Calculated properties

amorphous Si3N4 with 4.3 NH2 and 4.3 NH per nm², Si3H8 adsorbed, 1.16 nm² cell by ωB97M-V//r2SCAN+rVV10 (remark: not checked against measurements; one patch of a glass that a learned potential made; the slab has a lower form) => molecular adsorption energy (negative if bound) -0.70 eV
Cu2O(100) with 5.6 bridging OH per nm² (a model of copper's native oxide), carrying the product of O-H* + RuO4 → O-RuO3(OH)*, reaction RuO3(OH)* + H2 → RuHO3* + H2O, lateral cell area: 1.43 nm² by HSE06-D3(BJ)//r2SCAN+rVV10 (remark: not checked against measurements; a higher saddle may lie on the way; a lower path may exist; a spin crossing wasn't calculated; its electronic state is in doubt; the precursor's own reaction is doubtful) => activation barrier from the adsorbed state 1.48 eV, energy of the transition state with respect to the separated reactants 1.37 eV
dissociation of adsorbed SiCl$_{2}$ into SiCl* and Cl* on Si-terminated t-MoSi$_{2}$(112) (tetragonal) by rev-vdW-DF2 (remark: this method missed its lab check) => activation barrier relative to the adsorbed reactant 0.29 eV, apparent activation energy relative to the gas-phase reactant -1.85 eV
polar orthorhombic HfO$_{2}$ (space group Pca2_1) with 12.5% of the cations replaced by Gd and 12.5% by Ta, zero stress, single Hf$_{24}$Gd$_{4}$Ta$_{4}$O$_{64}$ SQS cell, homogeneous polarization switching with polar and spacer layers interchanged by r2SCAN+rVV10 (remark: not checked against measurements) => total energy change on polarization reversal with the dopant configuration frozen -9.4 meV per formula unit, P$_{s}$ along c (ΔP/2) 52.6 μC cm⁻²